First-principles data

| compound | case | method | remark | result |
|---|---|---|---|---|
| TiN(111) with a full O overlayer on the next-layer N sites, a third of it H-terminated, carrying O-MoO2Br* from MoO2Br2 + O-H* → O-MoO2Br* + HBr | reaction MoO2Br* + H2 → MoHO2* + HBr, surface cell area 0.93 nm² | r²SCAN+rVV10 | a structure isn't fully relaxed | Bader charge of the reacting Mo atom at the transition state 2.33 e; Bader charge of the reacting Br atom at the transition state -0.15 e |
| clean (110) surface of molybdenum | reaction InCp → C5H4In* + H* (by C-H scission; InCp = (cyclopentadienyl)indium) at a full inhibitor layer of (dimethylamino)trimethylsilane (bound by SiMe3(NMe2) → SiC5H14N* + ½ H2; 2.0 per nm²), surface cell area 1.54 nm² | r²SCAN+rVV10 | the inhibitors move aside, over an unknown barrier | Bader charge of the reacting Mo atom at the transition state 0.27 e; Bader charge of the reacting C atom at the transition state -0.39 e; Bader charge of the reacting H atom at the transition state -0.14 e |
| amorphous HfO2 with 6.7 OH per square nanometre, following O-H* + MoO2Br2 → O-MoO2Br* + HBr | reaction MoO2Br* + H2 → MoHO2* + HBr, surface cell area 1.19 nm² | r²SCAN+rVV10 | one patch of a glass that a learned potential made | Bader charge of the reacting Mo atom at the transition state 2.59 e; Bader charge of the reacting Br atom at the transition state -0.47 e |
| clean (10-10) surface of ruthenium | reaction MoCl5 → MoCl4* + Cl* at a full inhibitor layer of (dimethylamino)trimethylsilane (bound by SiMe3(NMe2) → SiC5H14N* + ½ H2; 2.2 per nm²), surface cell area 0.92 nm² | r²SCAN+rVV10 | r2SCAN+rVV10's magnetism here may be an artefact | Bader charge of the reacting Mo atom at the transition state 1.31 e; Bader charge of the reacting Cl atom at the transition state -0.52 e |
| amorphous WO3 with 4.1 OH per nm² (a model of tungsten's native oxide), carrying the product of O-H* + MoOCl4 → O-MoOCl3* + HCl | reaction MoOCl3* + H2 → MoHOCl2* + HCl, 1.46 nm² cell | r²SCAN+rVV10 | one patch of a glass that a learned potential made; the precursor's own reaction is doubtful; the reference surface relaxed to a lower form | Bader charge of the reacting Mo atom at the transition state 2.44 e; Bader charge of the reacting Cl atom at the transition state -0.36 e |
| bare W(110) | reaction MoO2Br2 → MoO2Br* + Br* at a full inhibitor layer of aniline (bound by aniline → C6H6N* + ½ H2; 2.7 per nm²), less one molecule per cell,, 1.48 nm² cell | r²SCAN+rVV10 | - | Bader charge of the reacting Mo atom at the transition state 1.15 e; Bader charge of the reacting Br atom at the transition state -0.58 e |
| amorphous MoO3 with an OH density of 4.1 nm⁻², as a model of native Mo oxide | reaction C6H11O* + H2 → C6H12O + H* at a full inhibitor layer of 3-hexyne (bound by hexyne + H* → C6H11*; 2.7 per nm²), surface cell area 1.46 nm² | r²SCAN+rVV10 | one patch of a glass that a learned potential made | Bader charge of the reacting Mo atom at the transition state 2.73 e; Bader charge of the reacting O atom at the transition state -1.08 e |
| CoSi2(111) (bare, Si-Co-Si termination) | reaction MoO2Cl2 → MoO2Cl* + Cl* at a full inhibitor layer of butanethiol (bound by BuSH → C4H9S* + H*; 3.6 per nm²), less one molecule per cell,, surface cell area 1.10 nm² | r²SCAN+rVV10 | - | Bader charge of the reacting Mo atom at the transition state 1.81 e; Bader charge of the reacting Cl atom at the transition state -0.65 e |
| a-Al2O3 with a surface OH coverage of 7.2 per nm² | reaction O-H* + MoCl5 → O-MoCl4* + HCl at a full inhibitor layer of pinacolborane (bound by HBpin + H* → BC6H12O2* + H2; 2.7 per nm²), surface cell area 1.11 nm² | r²SCAN+rVV10 | an unconfirmed saddle; one patch of a glass that a learned potential made; the slab has a lower form | Bader charge of the reacting Mo atom at the transition state 2.19 e |
| amorphous Ta2O5 with 4.7 OH per square nanometre, following O-H* + MoO2Br2 → O-MoO2Br* + HBr | reaction MoO2Br* + H2 → MoHOBr(OH)*, surface cell area 1.27 nm² | r²SCAN+rVV10 | one patch of a glass that a learned potential made; the precursor's own reaction is doubtful; the reference surface relaxed to a lower form; the slab has a lower form | Bader charge of the reacting Mo atom at the transition state 2.52 e; Bader charge of the reacting O atom at the transition state -1.05 e |
| wurtzite ZnO(0001) surface hydroxylated with 5.6 OH/nm² at bridging sites | reaction O-H* + MoCl5 → O-MoCl4* + HCl, surface cell area 1.08 nm² | r²SCAN+rVV10 | the polar slab has an unscreened field; the saddle may be that of another motion | Bader charge of the reacting Mo atom at the transition state 2.20 e; Bader charge of the reacting Cl atom at the transition state -0.32 e |
| clean (111) surface of platinum | reaction MoCl5 → MoCl4* + Cl* at a full inhibitor layer of butanethiol (bound by BuSH → C4H9S* + ½ H2; 5.4 per nm²), surface cell area 1.67 nm² | r²SCAN+rVV10 | an unconfirmed saddle; includes a rearrangement of the surface; the inhibitors move aside, over an unknown barrier | Bader charge of the reacting Mo atom at the transition state 1.70 e; Bader charge of the reacting Cl atom at the transition state -0.47 e |